* ordered Hf1.5Zr0.5N (C2/m), C substituting for N (next to 4 Hf and 2 Zr), substituted fraction x = 1/12: DFT-PBEsol DOS near E_F (about ±0.4 eV) 0.709 states/eV per atom
* scandium gallium oxide (Sc3GaO6) (R-3), Pb substituting for Sc, substituted fraction x = 1/12: DFT-r2SCAN theoretical widest gap in the density of states around E_F 2.295 eV, theoretical highest occupied to lowest unoccupied eigenvalue gap 0.293 eV
* Hf5Ru4Co intermetallic (P4/mmm), (110) surface, slab thickness = 4.5 Å: DFT-HSE06 (remark: doubtful: it includes the strain energy of another functional's geometry) surface energy σ 2.3 J/m²
* barium palladium arsenide (Ba2Pd3As3) (Immm), neutral Pd-site vacancy (site 2 of 4), cell size N_atoms = 32: DFT-r2SCAN mean outward displacement of first-shell atoms from the defect site 0.083 angstrom, largest displacement magnitude among host-lattice atoms 0.114 angstrom
* gadolinium nickel arsenide (Gd2Ni12As7) (P-6): DFT-r2SCAN DOS near E_F (about ±0.4 eV) 0.565 states/eV per atom, spin polarization near the Fermi level -4.21 %, highest spin magnetic moment among all atomic sites 7.107 μ_B
* Ga3In4SeTe6 (P-1), neutral Te-site vacancy (next to 2 Ga and 4 In), cell size N_atoms = 28: DFT-HSE06 DOS near E_F (about ±0.4 eV) 0.296 states/eV per atom
* magnesium nickel silicide (MgNi2Si2) (I4/mmm), In substituting for Si, substituted fraction x = 1/10: DFT-r2SCAN substitutional energy 1.5 eV
* B2La3N4 (Immm), (100) surface, slab thickness = 3.6 Å: DFT-HSE06 work function 2.6 eV